Cr2Co (Fd-3m), ε_biax = -0.5% in the (111) plane / r2SCAN / strain energy per atom 0.780 meV per atom / average in-plane normal stress (+ tensile, − compressive) -2.227 GPa
Sn5S2Te3 (Cm) / LDA / G_VRH 25.64 GPa / modulus of elasticity (Hill average) 64.17 GPa / Poisson's ratio (Hill) 0.251 / vL (polycrystal) 3.506 km s⁻¹ / S-wave velocity of the polycrystalline material 2.021 km s⁻¹ / Debye characteristic temperature from elastic data 221.3 K
K2HgSiS2Se2 (C2) / PET-OMAD-S+D3(BJ) (machine-learned potential) / formation energy per atom -0.88 eV atom⁻¹
In2Al2P3As (P-4m2), on the lattice of In2Ga2P3As / LDA (remark: without LO-TO splitting) / highest optical phonon frequency at Γ 424 1/cm
BaSrMg4Ag6 (P6/mmm) / HSE06 / calculated Eg 0.00 eV
Cd3HgTe4 (R3m) / PET-OMat-S (machine-learned potential) (remark: without LO-TO splitting) / highest optical phonon frequency at Γ 145 1/cm
D022 TaAl3 (I4/mmm), ε_biax = +2% in the (001) plane / r2SCAN / density of states N(E) averaged over approximately EF ± 0.2 eV 0.154 states/eV per atom / avg. Fermi velocity vF 3.173 10⁵ m/s / strain energy per atom 12.86 meV per atom / average in-plane normal stress (+ tensile, − compressive) 6.312 GPa
LaPt3Ga4 (P4/mmm) / PBEsol / density of states N(E) averaged over approximately EF ± 0.2 eV 0.468 states/eV per atom
NaRhF6 (R-3), ε_biax = -0.8% in the (0001) plane / SevenNet-0 (machine-learned potential) (remark: doubtful: it relaxed to a cell whose proportions differ from the given one's by over 8%) / lowest Γ-point phonon frequency excluding acoustic modes (imaginary reported as negative) 40.52 1/cm
HfTiZn (P4/nmm) / vdW-DF3-opt2 / density of states N(E) averaged over approximately EF ± 0.2 eV 0.986 states/eV per atom
AgCuMgSnTe4 (I-4), -2% uniaxial strain along [001] / PBEsol / calculated Eg 0.00 eV
K3O4Cl (I4/mmm) / PBEsol / volume 20.4 Å^3/atom